First-principles data

Formula & Symmetry & Case & Theory & Remark & Mean electron mass [electron masses] \\
\hline
Ca$_{2}$HgP$_{2}$ & I4/mmm & - & r²SCAN & doubtful: the gap is so narrow that the bands may be inverted & 0.64 \\
Sc$_{4}$GaAs$_{5}$ & Imm2 & - & OFR2 & - & 1.57 \\
InGaAlAs3 & Pmm2 & - & PBEsol & - & 0.04 \\
Zr2TeSe6 & C2/m & - & OFR2 & - & 0.49 \\
K2Li3I5 & C2/m & - & r²SCAN & - & 0.32 \\
Bi$_{3}$O$_{4}$I & P4/mmm & - & PBEsol & - & 0.21 \\
ordered In$_{0.8}$Al$_{0.2}$P$_{0.8}$As$_{0.2}$ & Imm2 & - & PBEsol & - & 0.07 \\
Na$_{2}$AgBi & Cmcm & - & rev-vdW-DF2 & - & 0.14 \\
ordered Mg$_{0.75}$Zn$_{0.25}$Se & P-43m & - & rMGGAC & - & 0.24 \\
Ca$_{2}$NBr & R3m & - & LDA & doubtful & 0.87 \\
SrCaSF2 & I4mm & 1 + 1 superlattice & MGGAC & - & 0.82 \\
Cd$_{6}$Te$_{5}$Se & P31m & - & PBEsol & - & 0.06 \\
Pb4SSeTe2 & Pmm2 & - & MS-B86bl & doubtful & 0.15 \\
Al8AsN7 & F-43m & - & r²SCAN & - & 0.29 \\
ordered LaLuS$_{2}$Te$_{0.5}$Se$_{0.5}$ & C2 & - & HISS & - & 0.47 \\
SrZnOTe & P6$_{3}$mc & - & PBEsol & - & 0.19 \\
BeMg$_{3}$SeTe$_{3}$ & Cm & - & r²SCAN & - & 0.28 \\
ordered Rb$_{0.5}$Na$_{0.5}$CdP & P4mm & - & MS1 & - & 0.12 \\
SrZrO2Se & P4mm & - & TASK & - & 0.50 \\
Zr$_{2}$PtS$_{4}$Se$_{2}$ & C2/m & - & r²SCAN & doubtful & 0.41 \\
InGa4As5 & I-4m2 & - & r²SCAN & - & 0.04 \\
CaMg$_{2}$Te$_{3}$ & Cmcm & - & optB88-vdW & - & 0.47 \\
ordered Rb$_{0.5}$K$_{0.5}$ClF & Cmcm & - & PBEsol & - & 1.42 \\
Ag$_{2}$GaBSe$_{2}$S$_{2}$ & C2 & - & HSE06 & - & 0.18 \\